{"formula": "single adatom of Al at a step of type A (square microfacet) on Cu(111)", "xc": "transition-state theory on r2SCAN+rVV10", "remark": "this method missed its lab check on barriers; the prefactor is assumed, and may be tenfold off", "interlayer mass-transport rate per path, exchange mechanism, downward, at 25 °C [s⁻¹]": 8e+09, "interlayer mass-transport rate per path, exchange mechanism, downward, at 100 °C [s⁻¹]": 2.6e+10, "interlayer mass-transport rate per path, exchange mechanism, downward, at 250 °C [s⁻¹]": 9.8e+10}
{"formula": "a single Ir adatom at an A step (with a square microfacet), with Co in every second site of its edge, of Ir(111)", "xc": "transition-state theory on PBEsol", "remark": "the same calculation in r2SCAN+rVV10 missed its lab check on barriers; the adatom is metastable, as it's lower once it enters or rearranges the surface; the added element's arrangement is assumed; the prefactor is assumed, and may be tenfold off; only a scale, as the barrier is under 3 kT", "interlayer mass-transport rate per path, exchange mechanism, downward, at 250 °C [s⁻¹]": 1.4e+11, "interlayer mass-transport rate per path, exchange mechanism, downward, at 400 °C [s⁻¹]": 2.7e+11}
{"formula": "a single Rh adatom at a B step (with a triangular microfacet), with Ru in every second site of its edge, of Rh(111)", "xc": "transition-state theory on r2SCAN+rVV10 with PBEsol's prefactor", "remark": "this method missed its lab check on barriers; the slab's magnetism may be an artefact; the added element's arrangement is assumed; the prefactor is assumed, and may be tenfold off", "interlayer mass-transport rate per path, exchange mechanism, downward, at 25 °C [s⁻¹]": 9.1e+09, "interlayer mass-transport rate per path, exchange mechanism, downward, at 100 °C [s⁻¹]": 2.8e+10, "interlayer mass-transport rate per path, exchange mechanism, downward, at 250 °C [s⁻¹]": 9.9e+10}
{"formula": "Ru(0001) B step with a triangular microfacet, Mg at every third edge position and a single Ru adatom at it", "xc": "transition-state theory on RPBE with PBEsol's prefactor", "remark": "the same calculation in r2SCAN+rVV10 missed its lab check on barriers; the adatom is metastable, as it's lower once it enters or rearranges the surface; functionals disagree on its spin; the added element's arrangement is assumed; the prefactor is assumed, and may be tenfold off", "interlayer mass-transport rate per path, exchange mechanism, downward, at 25 °C [s⁻¹]": 2900, "interlayer mass-transport rate per path, exchange mechanism, downward, at 100 °C [s⁻¹]": 190000, "interlayer mass-transport rate per path, exchange mechanism, downward, at 250 °C [s⁻¹]": 2.3e+07, "interlayer mass-transport rate per path, exchange mechanism, downward, at 400 °C [s⁻¹]": 3.2e+08}